Calculated properties

With HSE06+SOC, we obtain for free holes in monoclinic BeSiAsP (Cc, No. 9) a Seebeck coefficient at 900 K and a carrier concentration of 1e+18 cm⁻³ of 666 uV/K, a Seebeck coefficient at 900 K and a carrier concentration of 1e+19 cm⁻³ of 468 uV/K, a Seebeck coefficient at 900 K and a carrier concentration of 1e+20 cm⁻³ of 277 uV/K and a Seebeck coefficient at 900 K and a carrier concentration of 1e+21 cm⁻³ of 117 uV/K.
With HSE06+SOC, we obtain for holes in Ba2GeSe2S2 (P21/m) a max. power factor/τ (T = 300 K) of 5.2 ×10¹⁰ W/(m K² s), a max. power factor/τ (T = 600 K) of 12 ×10¹⁰ W/(m K² s) and a max. power factor/τ (T = 900 K) of 16 ×10¹⁰ W/(m K² s).
With HSE06+SOC, we obtain for monoclinic HgZn2Te3 (mercury zinc telluride) (Cc, No. 9) an undoped thermopower at 600 K with ∇T along the direction of best electrical conduction of -629 uV/K, an undoped thermopower at 900 K with ∇T along the direction of best electrical conduction of -406 uV/K, a thermoelectric power of the undoped crystal along its second-best conducting axis at 600 K of -647 uV/K, a thermoelectric power of the undoped crystal along its second-best conducting axis at 900 K of -416 uV/K, a S (undoped, third-best conducting axis, 600 K) of -612 uV/K and a S (undoped, third-best conducting axis, 900 K) of -389 uV/K.
With DFT-r2SCAN, we obtain for EuDy2S4 (Pnma) a root-mean-square displacement of sulfur atoms along a at 298 K of 0.099 angstrom, a square root of the b-axis mean-square displacement of S at 298 K of 0.087 angstrom and a S c-axis RMS displacement at 298 K of 0.092 angstrom.
With DFT-r2SCAN, we obtain for monoclinic Lu15ScO24 (lutetium scandium oxide) (C2, No. 5) a root-mean-square displacement of oxygen atoms along a at 298 K of 0.072 angstrom, a square root of the b-axis mean-square displacement of O at 298 K of 0.072 angstrom and an O c-axis RMS displacement at 298 K of 0.072 angstrom.
With DFT-r2SCAN, we obtain for L21 SnHfCo2 (remark: without LO-TO splitting) a highest optical phonon frequency at Γ of 202 cm⁻¹.
Calculations on free holes in orthorhombic Sr2Zn3O5 (strontium zinc oxide) (Immm, No. 71) with r2SCAN+SOC (remark: The undoped crystal's own electrons and holes change the coefficient by 10 μV/K or more up to 10¹⁸ per cm³ at 900 K, and the second set's often at heavier doping and lower temperature too. Those values hang on the gap, and on giving electrons and holes the same relaxation time. r2SCAN usually makes a gap too narrow. HSE06 gives these bands a gap of 2.01 eV) yield a max. power factor/τ (T = 300 K) of 14 ×10¹⁰ W/(m K² s), a max. power factor/τ (T = 600 K) of 26 ×10¹⁰ W/(m K² s) and a max. power factor/τ (T = 900 K) of 37 ×10¹⁰ W/(m K² s).
With HSE06+SOC, we obtain for free holes in orthorhombic Sr2BiVO6 (strontium bismuth vanadium oxide) (Cmc21, No. 36) a Seebeck coefficient at 300 K and a carrier concentration of 1e+18 cm⁻³ of 706 uV/K, a Seebeck coefficient at 300 K and a carrier concentration of 1e+19 cm⁻³ of 508 uV/K, a Seebeck coefficient at 300 K and a carrier concentration of 1e+20 cm⁻³ of 309 uV/K and a Seebeck coefficient at 300 K and a carrier concentration of 1e+21 cm⁻³ of 107 uV/K.
Calculations on free holes in monoclinic RhAs2 (rhodium arsenide) (P21/c, No. 14) with HSE06+SOC yield a max. power factor/τ (T = 300 K) of 25 ×10¹⁰ W/(m K² s), a max. power factor/τ (T = 600 K) of 61 ×10¹⁰ W/(m K² s) and a max. power factor/τ (T = 900 K) of 91 ×10¹⁰ W/(m K² s).
With DFT-r2SCAN, we obtain for tetragonal NaBa2AgO4 (sodium barium silver oxide) (P4/mmm, No. 123) (absolute temperature 600 K) a phonon frequency below which 50% of the heat is carried of 68 cm⁻¹ and a phonon frequency below which 90% of the heat is carried of 265 cm⁻¹.
Calculations on orthorhombic WOF3 (P212121, No. 19) with r2SCAN+U and HSE06 yield an elastic stiffness constant C44 of 35.7 GPa, an elastic stiffness constant C55 of 40.5 GPa and an elastic stiffness constant C66 of 24.1 GPa.
Calculations on tetragonal YPdAuSi2 (yttrium palladium gold silicide) (I-4m2, No. 119) with DFT-r2SCAN yield a Drude plasma frequency in the a direction of 5.0 eV and a Drude plasma energy ħω_p in the c direction of 6.3 eV.